orthorhombic Zr4IrZn3 in Pmmm by r2SCAN (remark: doubtful: it relaxed to a cell whose proportions differ from the given one's by over 8%) => bulk modulus 129 GPa
PdCrSe4 in P2/m by r2SCAN => density of electronic states g(E) within roughly 0.2 eV on either side of the Fermi level 0.386 states/eV per atom, near-EF spin polarization 26.61 %, highest spin magnetic moment among all atomic sites 2.962 Bohr magnetons
tetragonal CoPd2Ni2 in I4mm by PET-OMat-S (machine-learned potential) (remark: without LO-TO splitting) => highest phonon wavenumber at q = 0 (without LO–TO splitting) 253 1/cm
tetragonal Ni9InSn2 in P4/mmm by r2SCAN (remark: doubtful) => cell volume per atom 12.6 Å^3/atom
orthorhombic CrMnAs2 in Pmn2_1 by LDA => magnetization M 0.70 Bohr magnetons per atom
trigonal Sb2Ga2SSe5 in P-3m1, [11-20] axis strained uniaxially by +0.5% by r²SCAN+D3(BJ) => cell length a 3.812 Å, lattice constant c 18.80 Å, ρ 5.665 g/cc, mean NN distance 2.665 Å, min. Sb–1NN distance 2.739 Å, distance from antimony to the furthest atom in its first coordination sphere 2.867 Å
tetragonal MoPt4 in I4/m, ε_biax = -1.2% in the (001) plane by r2SCAN => calculated energy band gap 0.00 eV
tetragonal LaZnAl2Ge in I4mm by vdW-DF-C09 => formation energy from the elements -0.48 eV/atom